crystal	space group	method	result
Ca2Ni3AgSb4	#115	r2SCAN meta-GGA	formation energy per atom -0.5 eV atom⁻¹
Cs2CuF4	I4/mmm	HSE06 hybrid DFT	computed electronic band gap 5.1 eV